Computed values

ZrSiO4 (space group I41/amd), F on O's site, charge +1 / r2SCAN (remark: such values missed their lab check) / initial-state O 1s core-level shift ΔEB with respect to the perfect crystal for the atom at 2.4 Å from the defect centre: 0.68 eV / initial-state O 1s core-level shift ΔEB with respect to the perfect crystal for the atom at 2.6 Å from the defect centre: 0.40 eV / O 1s binding-energy shift from the defect-free crystal in the initial-state approximation (average of 2 atoms 2.7 Å from the defect center): 0.52 eV / O 1s binding-energy shift from the defect-free crystal in the initial-state approximation (average of 2 atoms 2.8 Å from the defect center): 0.34 eV / O 1s binding-energy shift from the defect-free crystal in the initial-state approximation (average of 2 atoms 2.9 Å from the defect center): 0.35 eV / O 1s binding-energy shift from the defect-free crystal in the initial-state approximation (average of 2 atoms 3.1 Å from the defect center): 0.30 eV
nickel silicide Ni2Si (space group Pnma), missing nickel atom (VNi), site of multiplicity 4 and symmetry .m., lowest such form found / r2SCAN + dilute-defect thermodynamics with r2SCAN vibrations (remark: this method missed its lab check on diffusion in compounds) / base-10 logarithm of the equilibrium number of defects per lattice site at 400 °C in the stoichiometric compound: -6.8 / lg cd at thermal equilibrium, 400 °C, +0.2 at.% Ni off stoichiometry, cd per lattice site: -8.3 / lg cd at thermal equilibrium, 400 °C, +0.2 at.% Si off stoichiometry, cd per lattice site: -2.5
a free-standing (100) film of 6 cation layers cut from polar orthorhombic (Pca21) Hf0.5Zr0.5O2, polar axis c, Hf and Zr in alternate planes, with 1 HF taken up on each face per 26 Å² cell / HSE06 on r2SCAN+rVV10 geometries (remark: not checked against measurements) / surface energy γ (mean of both faces, relative to the crystal and free HF at 0 K): 0.08 J/m^2 / energy with respect to the bulk monoclinic (P21/c) phase and isolated HF at 0 K: 88.7 meV per cation / energy of the parent bulk crystal relative to the bulk monoclinic (P21/c) phase: 66.5 meV per cation / energy of adsorption on the initially bare film, per HF (negative when energetically favoured): -2.173 eV
gas-phase reaction Ru(C2H5)Cp(CO)2 + cyclo[CH2SiH2CH2SiH2] → Ru(CH2SiH2CH2SiH2CH2CH3)Cp(CO)2, second reactant: a molecular model of a carbosilane ring of two Si; surface modeled: a low-k organosilicate / ωB97M-V//ωB97X-D3(BJ) (remark: not checked against measurements; part of the path wasn't followed, so the barrier may be higher) / enthalpy change at 298 K from the separated reactants to the singlet activated complex of step 2 of 2: 179.0 kJ mol⁻¹
thermal ALD of rhodium on (111)-oriented rhodium by sequential exposure to Rh(C2H4)2(acetylacetonate) and NH3, doses: 10 Pa for 2 s then 100 Pa for 10 s, with 5 s purges, acac: acetylacetonate / a mean-field microkinetic model on r2SCAN+rVV10//rev-vdW-DF2 (worse than guessing on published processes) (remark: this model missed its lab check; the model has no sink for the precursor's carbon, so any that stays limits growth; saturation is unsure, as dense layers rebuild the surface; the slab's lower magnetic state isn't used; no growth of Rh, with solid C favoured; that may be false, as this functional puts deposition too far uphill) / net number of Rh atoms deposited per unit area per cycle at 100 °C: 0.00 atoms/nm² / net number of Rh atoms deposited per unit area per cycle at 200 °C: 0.00 atoms/nm²
(001) SrTiO3/BaZrO3 perovskite SL, 1 and 1 cation planes in turn, stress-free, space group Pc, pseudocubic axes a ≤ b, single domain at 0 K and fixed strain / PBEsol (remark: the same calculation in r2SCAN+rVV10 missed its lab check; the cell is polar, so this may be a frozen ferroelectric's response; omits the quantum motion that keeps real SrTiO3 non-polar) / secant permittivity along the layer normal between ±1 MV/cm: 53.4 / polarization induced by 1 MV/cm (normal to the layers, in the stiffer sense): 4.44 μC/cm² / energy density stored at 1 MV/cm (normal to the layers, in the stiffer sense): 2.18 J/cm³ / polarization induced by 1 MV/cm (normal to the layers, in the softer sense): 4.85 μC/cm² / energy density stored at 1 MV/cm (normal to the layers, in the softer sense): 2.43 J/cm³
a-Al2O3 (7.2 OH/nm²), reaction MoCl5 → MoCl4* + Cl* at a full inhibitor layer of acetic acid (bound by AcOH + OH* → C2H3O2* + H2O; 5.4 per nm²), less one molecule per cell,, 1.11 nm² cell / rev-vdW-DF2//r2SCAN+rVV10 (remark: not checked against measurements; one patch of a glass that a learned potential made; the reference layer relaxed to a lower form; the slab has a lower form) / reaction energy to the adsorbed products, relative to the separated reactants: 1.44 eV
amorphous Al2O3 between TiN(001) electrodes with 5.2 more O per nm², added O atom (bonded to 1 Al at 1.87 Å and 2 Ti at 1.88 to 2.10 Å; 2.1 Å into the amorphous Al2O3 from the electrode's outer plane) at interstitial O (2.1 Å into the amorphous Al2O3 from the electrode's outer plane) in a stack / r2SCAN (remark: one small model of the interface; the stack has a lower, rebuilt form; includes a wider rearrangement of the stack; atoms move off their sites) / Bader partial charge q of oxygen (ground state): -1.40 e / on-site electron population difference, core-hole state minus ground state, in bands within ~1 eV of EF: 0.00
homogeneous gas reaction RhCl(PF3)2 + CH3 → Rh(PF3)2 + CH3Cl (abstraction route) / ωB97M-V//ωB97X-D3(BJ) / Eckart-barrier tunneling enhancement factor at the highest saddle point at 100 °C: 1.3 / Eckart-barrier tunneling enhancement factor at the highest saddle point at 200 °C: 1.2 / Eckart-barrier tunneling enhancement factor at the highest saddle point at 300 °C: 1.1 / Eckart-barrier tunneling enhancement factor at the highest saddle point at 400 °C: 1.1
zinc-blende AlP, oxygen in an interstitial position (O_i) / r2SCAN / d_min(O–Al), q = -2: 1.96 Å
a-SiO2 (4.1 OH/nm²), bis(acetylacetonato)dicarbonylruthenium adsorbed on a full inhibitor layer of acetic acid (bound by AcOH + OH* → C2H3O2* + H2O; 3.4 per nm²), 1.45 nm² cell / transition-state theory on rev-vdW-DF2//r2SCAN+rVV10 (remark: not checked against measurements; crowded by its periodic images; one patch of a glass that a learned potential made; the slab has a lower form; with estimated vibrations) / molecular desorption activation energy from the local Arrhenius slope at 250 °C: 0.78 eV / log10(k_des/s⁻¹) for molecular desorption at 150 °C: 9.3 / log10(k_des/s⁻¹) for molecular desorption at 250 °C: 11.2 / log10(k_des/s⁻¹) for molecular desorption at 350 °C: 12.4
C11b Ti2Pd / r2SCAN + Boltzmann transport with electron-phonon scattering (remark: this method missed its lab check on Hall coefficients for a constant mean free path) / ordinary low-field Hall coefficient RH for B ∥ a at 295 K (negative for electrons): 1.22 ×10⁻¹⁰ m³/C / ordinary weak-field Hall coefficient at 295 K with the field along the c axis (negative for electron-like carriers): -1.22 ×10⁻¹⁰ m³/C / ordinary RH at 295 K (low-field limit, directional average, negative if electron-like): 0.404 ×10⁻¹⁰ m³/C / Hall mobility μH limited by electron-phonon scattering (T = 295 K, from orientationally averaged quantities): 2.7 cm² V⁻¹ s⁻¹
intermetallic CuAl2 (space group I4/mcm), carbon in an interstitial position (C_i), most stable site, C next to 4 Al, C taken from diamond / r2SCAN (remark: not checked against measurements) / solution energy without ZPE correction: 1.12 eV
gaseous bis(ethylcyclopentadienyl)ruthenium (Ru(EtCp)2), Ru atom (bonded to 10 C), isolated molecule / r2SCAN+rVV10 / minimum bond distance r_min(Ru–C): 2.18 Å / Ru-C bond length (max): 2.19 Å
glassy InGaZnO4, O atom (neighbours Ga at 1.87 Å (which has 4 O), Zn at 1.89 Å (4 O), Zn at 1.96 Å (4 O); 2.54 Å from the defect) at an O vacancy (charge 0; the missing O was bonded to 1 In and 3 Zn; nearest metals In at 1.6 Å, Zn at 1.8 Å, Zn at 2.2 Å, Zn at 2.6 Å and In at 3.2 Å), 1 eV broadening, energy scale calibrated to ZnO's measured peak / r2SCAN with half a core hole (remark: such values missed their lab check; a learned potential made the glass) / rising-edge energy at 0.25 Mb in the O K-edge absorption spectrum: 531.92 eV / centroid energy of the O K-edge absorption spectrum between 528 and 548 eV: 539.03 eV / O K-edge XAS peak position (1st of 4 peaks): 535.0 eV / O K-edge XAS peak position (peak 2 of 4): 538.2 eV / energy of the 3rd of 4 peaks in the O K-edge XAS spectrum: 542.5 eV / oxygen K-edge absorption peak energy (4th of 4 peaks): 545.0 eV
bare TiN(100) slab, reaction [C2H3O2]* + Mo(PhEt)2 → [C2H3O2]Mo(PhEt)* + PhEt (Mo(PhEt)2 = bis(ethylbenzene)molybdenum) at a full inhibitor layer of acetic acid (bound by AcOH → C2H3O2* + ½ H2; 5.6 per nm²), 1.78 nm² cell / r2SCAN+rVV10 (remark: not checked against measurements; a spectator ligand has slipped on or left its metal; an unconfirmed saddle) / transition-state energy relative to the separated reactants: 3.03 eV / activation energy Ea referenced to the adsorbed state: 3.63 eV
layered hexagonal (held flat) GaN with Sc on 25% of the cation sites, clamped to the wurtzite phase's (0001) plane at +1% biaxial strain, one quasi-random Ga36Sc12N48 cell / r2SCAN+rVV10 / effective number of nearest neighbors of Ga: 3.2 / average bond distance of Ga to its bonded neighbors: 1.884 Å / effective number of nearest neighbors of Sc: 4.1 / average bond distance of Sc to its bonded neighbors: 2.062 Å / effective number of nearest neighbors of N: 3.3 / average bond distance of N to its bonded neighbors: 1.918 Å
surface reaction Al(CH3)3* + ScBr3* ⟶ Al(CH3)3Br* + ScBr2* on the Al/Sc-terminated Al3Sc(111) slab / RPBE//rev-vdW-DF2 (remark: the saddle is only one stage's, and another may be higher; DFT didn't follow the whole path; the top lies below the separated reactants or products) / activation energy relative to the separately adsorbed reactants: 0.67 eV
tungsten at the Σ5 [001](310) symmetrical tilt grain boundary in fcc iridium, substituting for Ir, 4.28 solute atoms per nm² / PBEsol+SOC + Landauer transport (remark: the same calculation in r2SCAN missed its lab check on pure metals' clean boundaries; may not be converged) / segregation-induced change in GB specific resistance: 0.187 fΩ m² / specific resistance: 1.01 fΩ m² / mean reflection coefficient for electrons: 66.4 % / Landauer conductance per unit cross-sectional area: 0.6553 ×10¹⁵ S/m²
the gas-phase reaction RhCl(CO)2 → RhCl(CO) + CO / ωB97M(2)//PBE0-D3(BJ) (remark: not checked against measurements; spin-orbit coupling is treated only roughly) / bond dissociation enthalpy at 298 K: 206.8 kJ mol⁻¹
Si(100)-(2×1) with one OH and one H on each dimer, all OH on the same side of the dimer row, etch step (*Si)2(*SiH)Si(OH) + HCl(g) → (*Si)(*SiH)SiCl(OH) + *SiH (HCl breaking the Si-Si back bond), 1.18 nm² cell / r2SCAN+rVV10 / silicon-chlorine distance in the transition-state geometry, for the bond that forms: 2.11 Å / silicon-hydrogen distance in the transition-state geometry, for the bond that forms: 1.87 Å / Cl-H separation at the saddle point (bond broken in the reaction): 2.44 Å / Si-Si distance at the transition state, a bond that the reaction breaks: 3.32 Å / lower bound on the imaginary frequency of the transition state: 1358 cm⁻¹
thermal ALD of NiSi2 on Si-terminated NiSi2(111) using Ni(CO)4, SiH4 and H2 in sequence, doses: 10 Pa for 2 s then 100 Pa for 10 s then 100 Pa for 10 s, with 5 s purges / a mean-field microkinetic model on rev-vdW-DF2 (worse than guessing on published processes) (remark: this model missed its lab check; growth from the precursor alone may be false; the model has no sink for the precursor's carbon, so any that stays limits growth; saturation is unsure, as dense layers rebuild the surface; unlimited, CVD-like growth from an endless supply of gas, off the film's composition) / net number of Ni atoms deposited per unit area per cycle at 300 °C: 1.5 atoms/nm² / net number of Si atoms deposited per unit area per cycle at 300 °C: 1.5 atoms/nm²
organosilicate glass (SiCOH) with two methyl groups to three Si (modelled as Si27C18O45H54), reaction Si-O + CH3OH → Si-OCH3 + H-O of one molecule with one Si-O bond, at one 1.62 Å bond picked as typical, with the attacked Si bonded to 4 O, and the leaving O to 2 Si at an angle of 139° to the bond, before the molecule comes / r2SCAN+rVV10 (remark: the glass is a bond-switching model) / attacked-Si Bader charge: 3.26 e / q_Bader(leaving O): -1.65 e
β-Si3N4, silicon-site yttrium (YSi), net spin 2 μB at charge +1 and 1 μB at charge 0 / r2SCAN (remark: it has rearranged away from the named sites; one charge would lose its carrier to a band; this method missed its lab check) / donor level (0/+) above Ev: -0.10 eV / donor ionization energy (0/+): 5.09 eV